Na2Bi2O2SSe (space group P4mm, no. 99) / rVV10 (remark: without LO-TO splitting) / highest zone-center phonon: 417 cm⁻¹
InPdCu2Sn8 (space group I4/mmm, no. 139) / DFT (PBEsol) / volume: 24 Å³ per atom
CdZn4Se4Te (space group Imm2, no. 44) / PBEsol+D3(BJ) / volume: 24 Å³ per atom
Mg2Ni3Si (space group R-3m) / DFT (PBEsol) / bulk modulus: 139 GPa
Ba2IrPtO6 (space group Fm-3m, no. 225) / PBEsol+U (remark: not the ground state) / computed band gap: 0.0 eV
Heusler TiCo2Al (space group Fm-3m, no. 225), +1.2% biaxial strain in the (001) plane / EAM (force field) / energy relative to the unstrained cell: -0.212 meV/atom / mean in-plane stress, positive in tension: -0.092 GPa
Cu2IrAg (space group Pmmm) / DFT (PBEsol) / volume: 13 Å³ per atom
RbKNaSb (space group F-43m) / MACE-MPA-0 (machine-learned potential) (remark: without LO-TO splitting) / highest zone-center phonon: 125 cm⁻¹